First-principles data

When Cr6PdRh in Pm-3 is calculated with PBEsol, the electronic DOS in a window of about ±0.4 eV centered on the Fermi energy is 1.366 states/eV per atom and the mixing energy relative to Cr3Rh and Cr3Pd in the Pm-3n structure is 2.200 meV per atom. When Pb incorporated on the Sn sublattice (next to 6 Sn) in Ba3Sn8Bi in P3m1 (with 12.5% lead) is calculated with HISS, the electronic DOS in a window of about ±0.4 eV centered on the Fermi energy is 0.411 states/eV per atom.